r²SCAN run on LaSnOS2 in P4/nmm finished: ωp = 3.28 eV, rms Fermi velocity ⟨v_F²⟩^(1/2) = 6.43 ×10⁵ m/s, ρ0λ product = 30.0 ×10⁻¹⁶ Ω m², plasma frequency along the direction where it is lowest = 0.21 eV, maximum Drude plasma frequency = 4.02 eV, resistivity × MFP along the best axis = 20.0 ×10⁻¹⁶ Ω m²
r²SCAN run on Y3Zn3Si2 in No. 63 finished: ωp = 2.84 eV, rms Fermi velocity ⟨v_F²⟩^(1/2) = 3.89 ×10⁵ m/s, ρ0λ product = 25.0 ×10⁻¹⁶ Ω m², plasma frequency along the direction where it is lowest = 2.17 eV, maximum Drude plasma frequency = 3.74 eV, resistivity × MFP along the best axis = 15.0 ×10⁻¹⁶ Ω m²
r²SCAN run on RuPd in No. 129 finished: ωp = 7.19 eV, rms Fermi velocity ⟨v_F²⟩^(1/2) = 5.30 ×10⁵ m/s, ρ0λ product = 5.30 ×10⁻¹⁶ Ω m², plasma frequency along the direction where it is lowest = 5.04 eV, maximum Drude plasma frequency = 8.05 eV, resistivity × MFP along the best axis = 4.19 ×10⁻¹⁶ Ω m²
r²SCAN run on PaPt2Al in No. 194 finished: ωp = 3.55 eV, rms Fermi velocity ⟨v_F²⟩^(1/2) = 3.68 ×10⁵ m/s, ρ0λ product = 15.4 ×10⁻¹⁶ Ω m², plasma frequency along the direction where it is lowest = 3.28 eV, maximum Drude plasma frequency = 4.03 eV, resistivity × MFP along the best axis = 12.9 ×10⁻¹⁶ Ω m²
r²SCAN run on La6Ru3Ag in No. 11 finished: ωp = 1.89 eV, rms Fermi velocity ⟨v_F²⟩^(1/2) = 2.48 ×10⁵ m/s, ρ0λ product = 36.9 ×10⁻¹⁶ Ω m², plasma frequency along the direction where it is lowest = 1.75 eV, maximum Drude plasma frequency = 2.13 eV, resistivity × MFP along the best axis = 29.3 ×10⁻¹⁶ Ω m²
r²SCAN run on Ba7In4Ge9 in Fmm2 finished: ωp = 1.48 eV, rms Fermi velocity ⟨v_F²⟩^(1/2) = 2.23 ×10⁵ m/s, ρ0λ product = 58.1 ×10⁻¹⁶ Ω m², plasma frequency along the direction where it is lowest = 1.07 eV, maximum Drude plasma frequency = 2.08 eV, resistivity × MFP along the best axis = 33.8 ×10⁻¹⁶ Ω m²
r²SCAN run on Fe6Ge2P in No. 189 finished: ωp = 3.58 eV, rms Fermi velocity ⟨v_F²⟩^(1/2) = 3.44 ×10⁵ m/s, ρ0λ product = 15.7 ×10⁻¹⁶ Ω m², plasma frequency along the direction where it is lowest = 3.43 eV, maximum Drude plasma frequency = 3.86 eV, resistivity × MFP along the best axis = 12.7 ×10⁻¹⁶ Ω m²
r²SCAN run on SrP2 in No. 11 finished: ωp = 2.71 eV, rms Fermi velocity ⟨v_F²⟩^(1/2) = 5.63 ×10⁵ m/s, ρ0λ product = 41.9 ×10⁻¹⁶ Ω m², plasma frequency along the direction where it is lowest = 1.62 eV, maximum Drude plasma frequency = 4.01 eV, resistivity × MFP along the best axis = 23.0 ×10⁻¹⁶ Ω m²
r²SCAN run on La2TaRh3As4 in No. 115 finished: ωp = 2.79 eV, rms Fermi velocity ⟨v_F²⟩^(1/2) = 3.90 ×10⁵ m/s, ρ0λ product = 29.9 ×10⁻¹⁶ Ω m², plasma frequency along the direction where it is lowest = 1.08 eV, maximum Drude plasma frequency = 3.33 eV, resistivity × MFP along the best axis = 22.0 ×10⁻¹⁶ Ω m²
r²SCAN run on LaRhGeSi2 in No. 107 finished: ωp = 3.83 eV, rms Fermi velocity ⟨v_F²⟩^(1/2) = 5.63 ×10⁵ m/s, ρ0λ product = 19.8 ×10⁻¹⁶ Ω m², plasma frequency along the direction where it is lowest = 3.68 eV, maximum Drude plasma frequency = 3.91 eV, resistivity × MFP along the best axis = 19.6 ×10⁻¹⁶ Ω m²
r²SCAN run on Gd3Mg3CuGa2 in P-62m finished: ωp = 2.33 eV, rms Fermi velocity ⟨v_F²⟩^(1/2) = 3.50 ×10⁵ m/s, ρ0λ product = 37.8 ×10⁻¹⁶ Ω m², plasma frequency along the direction where it is lowest = 1.48 eV, maximum Drude plasma frequency = 3.45 eV, resistivity × MFP along the best axis = 18.6 ×10⁻¹⁶ Ω m²
r²SCAN run on Zr6CoBi2 in P-62m finished: ωp = 3.09 eV, rms Fermi velocity ⟨v_F²⟩^(1/2) = 3.55 ×10⁵ m/s, ρ0λ product = 18.4 ×10⁻¹⁶ Ω m², plasma frequency along the direction where it is lowest = 1.75 eV, maximum Drude plasma frequency = 4.75 eV, resistivity × MFP along the best axis = 7.91 ×10⁻¹⁶ Ω m²
r²SCAN run on Ag8SeS2 in No. 12 finished: ωp = 2.43 eV, rms Fermi velocity ⟨v_F²⟩^(1/2) = 5.64 ×10⁵ m/s, ρ0λ product = 50.4 ×10⁻¹⁶ Ω m², plasma frequency along the direction where it is lowest = 1.53 eV, maximum Drude plasma frequency = 3.09 eV, resistivity × MFP along the best axis = 32.0 ×10⁻¹⁶ Ω m²
r²SCAN run on MgMn3Ru3P4 in P-6m2 finished: ωp = 2.13 eV, rms Fermi velocity ⟨v_F²⟩^(1/2) = 2.09 ×10⁵ m/s, ρ0λ product = 27.3 ×10⁻¹⁶ Ω m², plasma frequency along the direction where it is lowest = 1.89 eV, maximum Drude plasma frequency = 2.55 eV, resistivity × MFP along the best axis = 21.1 ×10⁻¹⁶ Ω m²
r²SCAN+rVV10 run on Y2ZnTe in No. 63 finished: ωp = 2.82 eV, rms Fermi velocity ⟨v_F²⟩^(1/2) = 3.57 ×10⁵ m/s, ρ0λ product = 23.3 ×10⁻¹⁶ Ω m², plasma frequency along the direction where it is lowest = 1.79 eV, maximum Drude plasma frequency = 3.32 eV, resistivity × MFP along the best axis = 17.0 ×10⁻¹⁶ Ω m²
r²SCAN run on ordered Ta0.2Nb0.8Ir in No. 123 finished: ωp = 7.32 eV, rms Fermi velocity ⟨v_F²⟩^(1/2) = 6.63 ×10⁵ m/s, ρ0λ product = 6.45 ×10⁻¹⁶ Ω m², plasma frequency along the direction where it is lowest = 6.81 eV, maximum Drude plasma frequency = 7.57 eV, resistivity × MFP along the best axis = 5.84 ×10⁻¹⁶ Ω m²
r²SCAN run on ScCr2HfS6 in No. 146 finished: ωp = 1.25 eV, rms Fermi velocity ⟨v_F²⟩^(1/2) = 1.89 ×10⁵ m/s, ρ0λ product = 64.2 ×10⁻¹⁶ Ω m², plasma frequency along the direction where it is lowest = 1.21 eV, maximum Drude plasma frequency = 1.33 eV, resistivity × MFP along the best axis = 58.0 ×10⁻¹⁶ Ω m²
r²SCAN+rVV10 run on Zr4BBr6 in Pbam finished: ωp = 1.75 eV, rms Fermi velocity ⟨v_F²⟩^(1/2) = 3.27 ×10⁵ m/s, ρ0λ product = 80.3 ×10⁻¹⁶ Ω m², plasma frequency along the direction where it is lowest = 0.19 eV, maximum Drude plasma frequency = 3.02 eV, resistivity × MFP along the best axis = 28.0 ×10⁻¹⁶ Ω m²
r²SCAN run on Ba3LaSb2O9 in No. 164 finished: ωp = 2.09 eV, rms Fermi velocity ⟨v_F²⟩^(1/2) = 5.33 ×10⁵ m/s, ρ0λ product = 63.4 ×10⁻¹⁶ Ω m², plasma frequency along the direction where it is lowest = 0.60 eV, maximum Drude plasma frequency = 2.52 eV, resistivity × MFP along the best axis = 43.9 ×10⁻¹⁶ Ω m²
r²SCAN run on CuHfZrS4 in Imma finished: ωp = 3.25 eV, rms Fermi velocity ⟨v_F²⟩^(1/2) = 4.61 ×10⁵ m/s, ρ0λ product = 22.2 ×10⁻¹⁶ Ω m², plasma frequency along the direction where it is lowest = 3.10 eV, maximum Drude plasma frequency = 3.44 eV, resistivity × MFP along the best axis = 20.6 ×10⁻¹⁶ Ω m²
r²SCAN run on Sr3Ga2SnSi in No. 44 finished: ωp = 2.46 eV, rms Fermi velocity ⟨v_F²⟩^(1/2) = 4.80 ×10⁵ m/s, ρ0λ product = 41.3 ×10⁻¹⁶ Ω m², plasma frequency along the direction where it is lowest = 1.11 eV, maximum Drude plasma frequency = 3.13 eV, resistivity × MFP along the best axis = 24.6 ×10⁻¹⁶ Ω m²
r²SCAN run on Ba2Zn4Ga in No. 11 finished: ωp = 2.74 eV, rms Fermi velocity ⟨v_F²⟩^(1/2) = 3.50 ×10⁵ m/s, ρ0λ product = 25.1 ×10⁻¹⁶ Ω m², plasma frequency along the direction where it is lowest = 2.17 eV, maximum Drude plasma frequency = 3.02 eV, resistivity × MFP along the best axis = 20.8 ×10⁻¹⁶ Ω m²
r²SCAN run on Sc5AlSb2 in No. 140 finished: ωp = 2.10 eV, rms Fermi velocity ⟨v_F²⟩^(1/2) = 2.43 ×10⁵ m/s, ρ0λ product = 29.5 ×10⁻¹⁶ Ω m², plasma frequency along the direction where it is lowest = 1.49 eV, maximum Drude plasma frequency = 2.96 eV, resistivity × MFP along the best axis = 15.7 ×10⁻¹⁶ Ω m²
r²SCAN run on Cu11Al9 in No. 12 finished: ωp = 6.30 eV, rms Fermi velocity ⟨v_F²⟩^(1/2) = 9.75 ×10⁵ m/s, ρ0λ product = 12.5 ×10⁻¹⁶ Ω m², plasma frequency along the direction where it is lowest = 5.45 eV, maximum Drude plasma frequency = 7.15 eV, resistivity × MFP along the best axis = 9.79 ×10⁻¹⁶ Ω m²